We ran r²SCAN on Ca2GaSn2 (space group C2/m) and found that its modulus of rigidity is 16.4 GPa, its E is 43.8 GPa, its ν is 0.33, its volumetric mass density is 4.76 g cm⁻³, its bulk modulus B is 43.7 GPa and its universal elastic anisotropy (AU) is 3.6.